DFT results

| compound | space group | method | plasma frequency along the a axis [eV] | Drude plasma frequency along b [eV] | ω_p (E ∥ c) [eV] |
|---|---|---|---|---|---|
| Ba2Bi3 | #71 | PBEsol with spin–orbit coupling | 2.2 | 5.1 | 1.1 |